Calculations on the gas-phase ion-pair formation e⁻ + YCp2(SiH3) → YCp2⁺ + SiH3⁻ + e⁻ with PBE0-D3(BJ)//ωB97X-D3(BJ) (remark: not checked against measurements) yield a thermochemical threshold energy at 0 K of 6.18 eV.
Calculations on the gas-phase dissociative electron attachment e⁻ + Co(CO)2(NO)(SMe2) → Co(CO)2(SMe2) + NO⁻ with r2SCAN-D4//ωB97X-D3(BJ) (remark: not checked against measurements) yield a thermochemical threshold energy at 0 K of 2.22 eV.
With ωB97M-V//ωB97X-D3(BJ), we obtain for the gas-phase ion-pair formation e⁻ + RhCp(vtms)(CO) → RhCp(vtms)⁻ (rearranged) + CO⁺ + e⁻ (vtms: vinyltrimethylsilane) (remark: not checked against measurements) a thermochemical threshold energy at 0 K of 14.72 eV.
Calculations on the gas-phase dissociative ionization e⁻ + TeCl(OSiMe3) → Te(OSiMe3) + Cl⁺ + 2 e⁻ with PBE0-D3(BJ)//ωB97X-D3(BJ) (remark: not checked against measurements) yield a thermochemical threshold energy at 0 K of 15.71 eV.
With ωB97M-V//ωB97X-D3(BJ), we obtain for the gas-phase dissociative ionization e⁻ + GeH3(hmds) → GeH3⁺ + hmds + 2 e⁻ (hmds: bis(trimethylsilyl)amido) (remark: not checked against measurements) a thermochemical threshold energy at 0 K of 11.67 eV.
Calculations on the gas-phase dissociative ionization e⁻ + ZrF3(NMe2) → ZrF2(NMe2) + F⁺ + 2 e⁻ with CCSD(T)//ωB97X-D3(BJ) (remark: not checked against measurements) yield a thermochemical threshold energy at 0 K of 24.00 eV.
Calculations on the gas-phase dissociative ionization e⁻ + Ru(CO)2(tBu-dad) → Ru(CO)(tBu-dad)⁺ (rearranged) + CO + 2 e⁻ (tBu-dad: 1,4-di-tert-butyl-1,4-diazabutadiene) with ωB97M-V//ωB97X-D3(BJ) (remark: not checked against measurements; far from the other functionals; a ground state's spin is unsure) yield a thermochemical threshold energy at 0 K of 7.55 eV.
With CCSD(T)//ωB97X-D3(BJ), we obtain for the gas-phase dissociative electron attachment e⁻ + GeMe3(SMe) → GeMe3 + SMe⁻ (remark: not checked against measurements) a thermochemical threshold energy at 0 K of 1.63 eV.